rock-salt ZrN, ε_biax = -1.5% in the (001) plane | WC | density of states within about 0.2 eV of the Fermi level 0.315 states/eV per atom | mean Fermi velocity 10.61 10⁵ m/s | energy relative to the unstrained cell 11.09 meV/atom | mean in-plane stress, positive in tension -10.38 GPa
TiCuAl4 (I4/mmm, #139) | rSCAN | density of states within about 0.2 eV of the Fermi level 0.816 states/eV per atom
Hf2TiCN2 (P-3m1, #164) | RPBE | density of states within about 0.2 eV of the Fermi level 0.332 states/eV per atom
NbSiAs (P4/nmm, #129), external pressure of 2 GPa | PBE | density of states within about 0.2 eV of the Fermi level 0.205 states/eV per atom
fcc Hf | PBE | density of states within about 0.2 eV of the Fermi level 1.497 states/eV per atom | mean Fermi velocity 4.432 10⁵ m/s | energy relative to the hcp structure 70.93 meV/atom
A15 Nb3Sn (Pm-3n) | r2SCAN | density of states within about 0.2 eV of the Fermi level 1.336 states/eV per atom
CoAl5 (P2/m) | PBE | density of states within about 0.2 eV of the Fermi level 0.374 states/eV per atom
WMoIrPt (Pmm2, #25), at the lattice parameters of WMoIrCu | LDA | density of states within about 0.2 eV of the Fermi level 0.479 states/eV per atom | mean Fermi velocity 5.597 10⁵ m/s
LiMgPdSn (F-43m, #216) | optB88-vdW | density of states within about 0.2 eV of the Fermi level 0.277 states/eV per atom | mean Fermi velocity 9.589 10⁵ m/s
AlCu2 (I4/mmm) | LDA | density of states within about 0.2 eV of the Fermi level 0.234 states/eV per atom | mean Fermi velocity 10.44 10⁵ m/s
AlB2-type YB2 | PBEsol | density of states within about 0.2 eV of the Fermi level 0.330 states/eV per atom | mean Fermi velocity 6.015 10⁵ m/s | Drude plasma energy (mean over directions) 5.274 eV | Drude plasma energy (in the basal plane) 5.503 eV | Drude plasma energy (along c) 4.782 eV | resistivity times mean free path, ρλ (mean over directions) 11.19 10⁻¹⁶ Ω m²
TaNbC (P3m1, #156) | LDA | density of states within about 0.2 eV of the Fermi level 0.323 states/eV per atom | mean Fermi velocity 3.374 10⁵ m/s
hcp Rb (P63/mmc) | PBE | density of states within about 0.2 eV of the Fermi level 0.766 states/eV per atom
ZrTi2N3 (P-3m1) | PBEsol | density of states within about 0.2 eV of the Fermi level 0.354 states/eV per atom | Drude plasma energy (mean over directions) 7.088 eV | Drude plasma energy (in the basal plane) 6.909 eV | Drude plasma energy (along c) 7.434 eV | resistivity times mean free path, ρλ (mean over directions) 7.425 10⁻¹⁶ Ω m² | resistivity times mean free path, ρλ (in the basal plane) 7.660 10⁻¹⁶ Ω m²
α-Ta2C (P-3m1, #164) | PBEsol | density of states within about 0.2 eV of the Fermi level 0.234 states/eV per atom | resistivity times mean free path, ρλ (mean over directions) 24.63 10⁻¹⁶ Ω m² | resistivity times mean free path, ρλ (in the basal plane) 26.14 10⁻¹⁶ Ω m² | resistivity times mean free path, ρλ (along c) 22.07 10⁻¹⁶ Ω m²
Ti2CGe MAX phase, [0001] axis strained uniaxially by +0.75% | LDA (VWN) (remark: doubtful) | density of states within about 0.2 eV of the Fermi level 0.397 states/eV per atom